compound  space group  case  functional  remark  result
C14 MgZn₂  -  r2SCAN-relaxed structure  HSE06 hybrid DFT  -  mean Fermi velocity v_F 9.77 ×10⁵ m/s
dissociation of adsorbed CHOH into adsorbed HCO and H on the Al/Sc-terminated Al₃Sc(111) surface  -  -  optB88-vdW//rev-vdW-DF2  the same calculation in rev-vdW-DF2 missed its lab check  forward activation barrier from the adsorbed reactant 0.69 eV
C (carbon)  Fd3̄m, cubic  Ti_C, neutral charge state  DFT (PBEsol)  from a small supercell, whose images affect the defect strongly  on-site spring constant k_min of titanium in the most compliant direction 20.7 eV/Å²; middle eigenvalue of the on-site force-constant matrix of Ti 57.1 eV/Å²; on-site force constant of Ti along the stiffest direction 57.1 eV/Å²
fluorinated rutile SnO₂(110) surface with F coverage of 9.3 nm⁻²  -  reaction Sn(CH3)2* + 2 F* → Sn vacancy + SnF2(CH3)2(g) at a top Sn atom (originally bonded to 5 O and 1 F), 1.29 nm² surface cell  HSE06-D3(BJ)//r2SCAN+rVV10  not checked against measurements; a state may be metastable; sensitive to the slab's thickness  E_des of the etch product 2.85 eV
a-InGaZnO₄ (cooling rate 3 K/ps)  -  In atom (bonded to 6 O at 2.09 to 2.63 Å), defect-free quenched configuration #8  HSE06 on r2SCAN geometries  such values missed their lab check, which had only other elements; a learned potential made the glass  ¹¹⁵In C_Q -259 MHz
Cd interstitial in hydrogenated amorphous silicon carbonitride (a-SiCN:H, 39 at.% H)  -  q = +1, E_F = E_g/2 above the VBM, average of the lowest-energy sites of all cells  r2SCAN meta-GGA  not checked against measurements; the glass is a bond-switching model; the glass settled further in some cells  E_sol vs. bulk Cd 2.31 eV; dissolution energy with respect to a free Cd atom 1.24 eV
amorphous HfO₂ surface bearing 6.7 OH groups per nm²  -  reaction [C4H9S]* + HfI4 → I* + [C4H9S]HfI3 at a full inhibitor layer of butanethiol (bound by BuSH + OH* → C4H9S* + H2O; 3.3 per nm²), 1.19 nm² supercell, gas pressure 10 Pa  transition-state theory on optB88-vdW//r2SCAN+rVV10  not checked against measurements; in the adsorbed product the ligand only bridges to the surface; one patch of a glass that a learned potential made; with estimated vibrations  Arrhenius activation energy for product desorption into the gas phase at 250 °C 1.14 eV; lg(k_des/s⁻¹) for gaseous product desorption, T = 250 °C 9.6
amorphous Al₂O₃ film on amorphous Si₃N₄  -  O atom (bonded to 1 Si at 1.66 Å and 1 Al at 1.82 Å with an angle of 129°; 1.1 Å into the amorphous Si3N4 from the interface) in a stack  HSE06 ΔSCF  atoms' shifts narrowly missed their lab check; one small model of the interface; the band offset between the layers probably has the wrong sign  O 1s XPS peak shift towards higher binding energy from the average position inside the amorphous Al₂O₃ -1.44 eV
reaction Ir(CH2CHCH2)(CO)3(g) → Ir(s) + 13/4 C(s) + 3/2 CO2(g) + 5/4 CH4(g)  -  -  RPBE//rev-vdW-DF2  this method missed its lab check, putting depositions too far uphill  electronic reaction energy ΔE_r -2.73 eV; ΔG at 200 °C with each gas at 1 bar -3.43 eV; ΔG at 300 °C with each gas at 1 bar -3.56 eV; ΔG at 400 °C with each gas at 1 bar -3.69 eV
ZrO₂ (Pca2₁) doped with Ti at 12.5% of the cation sublattice  -  fully relaxed, one Zr₂₈Ti₄O₆₄ SQS, lowest unconstrained polarization switching pathway found for 32 f.u.  HSE06 on r2SCAN+rVV10 geometries  not checked against measurements  switching barrier E_b 7.0 meV per formula unit
the reaction CH3N(CH2)CHCN(CH3)CH3* + O* → CH3N(CH)CHCN(CH3)CH3* + OH* on Co(0001)  -  -  rev-vdW-DF2  not checked against measurements  reaction energy E_rxn, non-interacting separate adsorbates 0.20 eV
a-InGaO (In:Ga = 1:1)  -  Ga atom (bonded to 4 O at 1.80 to 1.88 Å), defect-free quenched configuration #4  r2SCAN meta-GGA  such values missed their lab check; a learned potential made the glass  nuclear quadrupole coupling constant C_Q of ⁷¹Ga 8.3 MHz; EFG asymmetry parameter η 0.71
interstitial hydrogen in amorphous indium gallium zinc oxide (In:Ga:Zn = 1:3:2)  -  mean across samples  HISS  a learned potential made the glass; the activation energy is too high, to judge by measurements  long-range diffusion barrier relative to the most stable site, q = +1 1.47 eV
the gas-phase reaction cod → cyclo[CH2CHCHCH2CHCHCHCH] + H2  -  cod: 1,5-cyclooctadiene  optB88-vdW//PBE0-D3(BJ)  not checked against measurements  ΔH_298K of reaction 90.2 kJ/mol
Y-doped polar orthorhombic ZrO₂ (Pca2₁) with Y on 12.5% of cation sites and charge-compensating vacancies on 3.12% of O sites  -  cell and ions relaxed to zero stress, single Zr₂₈Y₄O₆₂ SQS cell  DFT (PBEsol)  a more distorted form of the stress-free polar phase is lower  cell parameter a 5.268 Å; lattice constant b 5.090 Å; c lattice parameter 5.139 Å
wurtzite AlN with B on 6.25% of the cation sites  -  stress-free, one quasi-random Al45B3N48 cell, lowest unconstrained path found for polarization reversal in 48 formula units  r2SCAN+rVV10  not checked against measurements  switching barrier E_b 85.6 meV per formula unit